First-principles data

HSE06 predicts that the C-O pair (C_Al–O_i) in alpha-Al2O3 (charge 0, spin 1/2, about C1 symmetry, nucleus: O with 1 C at 1.32 Å and 2 Al at 1.93 to 1.98 Å, 3.45 Å from the atom with the most spin) (remark: this charge is never the stable one) has a ¹⁷O hyperfine coupling (Axx + Ayy + Azz)/3 of -6.31 MHz, an anisotropic ¹⁷O hyperfine coupling constant b (A∥ = a + 2b) of -6.30 MHz, an integrated spin magnetization in the atom's Voronoi volume of 0.031 electrons, a spin-up minus spin-down s occupation in the atom's PAW sphere of 0.001 electrons and an atomic p spin population ρp (PAW sphere) of 0.026 electrons.
r2SCAN+rVV10 gives a free-standing (101) film of 8 cation layers cut from polar orthorhombic (Pca21) ZrO2 (polar axis c, with 1 × (O replaced by N on the positive face and H⁺ added on the negative face) per 37 Å² cell) (remark: not checked against measurements) a bulk-normalized polar displacement at the slab center (component along the bulk polarization) of 96 %, a magnitude of the in-plane cation–anion polar displacement at the film center of 0.188 Å and a mid-slab polar offset of cations from anions in the direction of the positive surface of 0.207 Å.
HSE06 on r2SCAN geometries predicts that an O atom (neighbours Ga at 1.86 Å (which has 4 O), Ga at 1.90 Å (5 O), Ga at 2.04 Å (5 O); 3.81 Å from the defect) at an O vacancy (charge 0; the missing O was bonded to 3 Ga; nearest metals Ga at 1.4 Å, Ga at 1.6 Å, Ga at 2.3 Å, Zn at 3.2 Å and Ga at 3.3 Å) in amorphous Ga-Zn-O with Ga:Zn = 2:1 (remark: such values missed their lab check; a learned potential made the glass) has a nuclear quadrupole coupling constant C_Q of ¹⁷O of 4.80 MHz and an asymmetry parameter η of the electric field gradient tensor of 0.44.
r2SCAN+rVV10 predicts that one Au atom on free-standing pristine monolayer h-BN, at 2% biaxial tension (remark: not checked against measurements) has an out-of-plane migration barrier through the layer from the landing site of 8.00 eV.